Computed values

Task: estimate the DFT-HSE06 result for Zn on Al's site next to a vacancy of N in wurtzite AlN in P63mc (charge -1, spin 1/2, about Cs symmetry, nucleus: N with 4 Al at 1.87 to 1.89 Å, 1.88 Å from the atom with the most spin).
Answer: isotropic hyperfine parameter A_iso of ¹⁴N 21.9 MHz, nitrogen-14 anisotropic hyperfine parameter (A∥ − a)/2 2.22 MHz, CQ(¹⁴N) -0.19 MHz, EFG asymmetry parameter η 0.48, site spin magnetisation (Voronoi-cell integration) 0.049 electrons and net s-electron spin within the atom's projector augmented-wave sphere 0.007 electrons